First-principles data

WTiO4 (P21212), (100) surface, 9.3 Å film | HSE06 | electron affinity: 5.15 eV
Ti₃Rh₆SnGe₂ (Immm) | PBEsol | calculated band gap: 0.00 eV